tetragonal WAl<sub>3</sub> in P4/mmm by r2SCAN → Drude ħω_p (rms average over x, y and z) 6.979 eV, basal-plane Drude plasma energy ħω_p 7.526 eV, ħω_p,c 5.733 eV, mean ρ<sub>0</sub> × λ over crystal directions 9.306 10⁻¹⁶ Ω m², product of resistivity and electron mean free path in the ab plane 8.153 10⁻¹⁶ Ω m², ρλ along the c-axis 12.97 10⁻¹⁶ Ω m²
rhombohedral HfNiSi<sub>4</sub> in R-3m, keeping the TiNiSi<sub>4</sub> lattice by r2SCAN → Drude ħω_p (rms average over x, y and z) 3.526 eV, mean ρ<sub>0</sub> × λ over crystal directions 22.69 10⁻¹⁶ Ω m², product of resistivity and electron mean free path in the ab plane 26.10 10⁻¹⁶ Ω m²
YTiAl4 in F-43m by PBEsol → Drude ħω_p (rms average over x, y and z) 2.575 eV, mean ρ<sub>0</sub> × λ over crystal directions 25.55 10⁻¹⁶ Ω m², Hill-averaged Poisson ratio 0.205, aggregate compressional wave velocity V<sub>P</sub> 7.147 km/s, isotropic aggregate V<sub>S</sub> 4.356 km/s, θ<sub>D</sub>^el 548.6 K
cubic Y<sub>3</sub>ScO in Pm-3m by PBEsol → Drude ħω_p (rms average over x, y and z) 3.323 eV, mean ρ<sub>0</sub> × λ over crystal directions 12.74 10⁻¹⁶ Ω m², Hill-averaged Poisson ratio 0.314, aggregate compressional wave velocity V<sub>P</sub> 4.785 km/s, isotropic aggregate V<sub>S</sub> 2.489 km/s, θ<sub>D</sub>^el 295.4 K
Cd3Au2Zn in P4/mmm by PBEsol → Drude ħω_p (rms average over x, y and z) 7.678 eV, basal-plane Drude plasma energy ħω_p 7.938 eV, ħω_p,c 7.131 eV, mean ρ<sub>0</sub> × λ over crystal directions 10.86 10⁻¹⁶ Ω m², product of resistivity and electron mean free path in the ab plane 10.21 10⁻¹⁶ Ω m², ρλ along the c-axis 12.42 10⁻¹⁶ Ω m²
tetragonal CuAl<sub>5</sub> in P4/mmm by r2SCAN → Drude ħω_p (rms average over x, y and z) 9.940 eV, basal-plane Drude plasma energy ħω_p 10.35 eV, ħω_p,c 9.074 eV, mean ρ<sub>0</sub> × λ over crystal directions 6.574 10⁻¹⁶ Ω m², product of resistivity and electron mean free path in the ab plane 6.215 10⁻¹⁶ Ω m², ρλ along the c-axis 7.432 10⁻¹⁶ Ω m²
cubic SrYIr<sub>4</sub> in F-43m by PBEsol → Drude ħω_p (rms average over x, y and z) 3.333 eV, mean ρ<sub>0</sub> × λ over crystal directions 12.98 10⁻¹⁶ Ω m², Hill-averaged Poisson ratio 0.338, aggregate compressional wave velocity V<sub>P</sub> 4.434 km/s, isotropic aggregate V<sub>S</sub> 2.195 km/s, θ<sub>D</sub>^el 279.8 K
orthorhombic LaScC in Pmmn by PBEsol (remark: doubtful) → Drude ħω_p (rms average over x, y and z) 2.506 eV